Simulation summary

Formula  Space group  Case  Functional  Remark  Result
4H-SiC  #186  Ga_Si-H_i, in its lowest form at each charge  DFT-HSE06  the pair may not be bound; not checked against measurements  min eig(P_ij), elastic dipole tensor, q = -2, E_F − E_VBM = 0 (positive for expansion) 6.5 eV; middle principal elastic dipole moment at charge -2, Fermi level at VBM (sign convention: positive expands the crystal) 7.2 eV; largest principal value of the elastic dipole tensor in charge state -2 with the Fermi level at the VBM (positive for lattice expansion) 18.8 eV
monoclinic HfO2  -  La_Hf-Ta_Hf, in its lowest form at each charge  DD-r2SCAN  not checked against measurements  algebraically smallest eigenvalue of P_ij, the elastic dipole tensor, in the 0 charge state (positive if the crystal expands) 7.9 eV; intermediate eigenvalue of the elastic dipole tensor in charge state 0 (positive for lattice expansion) 16.0 eV; elastic dipole tensor, max. principal value (q = 0, > 0 for expansion) 19.8 eV
alpha-Al2O3  R-3c  Zn on Al's site next to Zn on Al's site, in its lowest form at each charge  DD-r2SCAN  the supercell may bias an open shell's anisotropy; not checked against measurements  algebraically smallest eigenvalue of P_ij, the elastic dipole tensor, in the 0 charge state (positive if the crystal expands) 12.5 eV; intermediate eigenvalue of the elastic dipole tensor in charge state 0 (positive for lattice expansion) 20.9 eV; elastic dipole tensor, max. principal value (q = 0, > 0 for expansion) 24.2 eV
alpha-quartz SiO2  #154  Hf_Si-Hf_Si, in its lowest form at each charge  DD-r2SCAN  the pair may not be bound; not checked against measurements  algebraically smallest eigenvalue of P_ij, the elastic dipole tensor, in the 0 charge state (positive if the crystal expands) 5.5 eV; intermediate eigenvalue of the elastic dipole tensor in charge state 0 (positive for lattice expansion) 6.0 eV; elastic dipole tensor, max. principal value (q = 0, > 0 for expansion) 16.4 eV
zinc-blende GaAs  F-43m  interstitial Pt, in its lowest form at each charge  DFT-r2SCAN  -  min eig(P_ij), elastic dipole tensor, q = +1, E_F − E_VBM = 0 (positive for expansion) 7.4 eV; middle principal elastic dipole moment at charge +1, Fermi level at VBM (sign convention: positive expands the crystal) 8.8 eV; largest principal value of the elastic dipole tensor in charge state +1 with the Fermi level at the VBM (positive for lattice expansion) 12.2 eV
β-Ga2O3  -  Fe_Ga-Mg_Ga, in its lowest form at each charge  DD-r2SCAN  the supercell may bias an open shell's anisotropy; not checked against measurements  min eig(P_ij), elastic dipole tensor, q = -1, E_F − E_VBM = 0 (positive for expansion) 5.2 eV; middle principal elastic dipole moment at charge -1, Fermi level at VBM (sign convention: positive expands the crystal) 6.5 eV; largest principal value of the elastic dipole tensor in charge state -1 with the Fermi level at the VBM (positive for lattice expansion) 6.8 eV
monoclinic ZrO2  #14  Mg_Zr-Sc_Zr, in its lowest form at each charge  DFT-HSE06  not checked against measurements  min eig(P_ij), elastic dipole tensor, q = -1, E_F − E_VBM = 0 (positive for expansion) -7.7 eV; middle principal elastic dipole moment at charge -1, Fermi level at VBM (sign convention: positive expands the crystal) -5.1 eV; largest principal value of the elastic dipole tensor in charge state -1 with the Fermi level at the VBM (positive for lattice expansion) 4.6 eV
cubic Y2O3  #206  Cl_i defect, in the lowest form on its migration path  DFT-HSE06  a rival form or path lies close; not checked against measurements  min eig(P_ij), elastic dipole tensor, q = +1, E_F − E_VBM = 0 (positive for expansion) 14.3 eV; middle principal elastic dipole moment at charge +1, Fermi level at VBM (sign convention: positive expands the crystal) 18.5 eV; largest principal value of the elastic dipole tensor in charge state +1 with the Fermi level at the VBM (positive for lattice expansion) 21.7 eV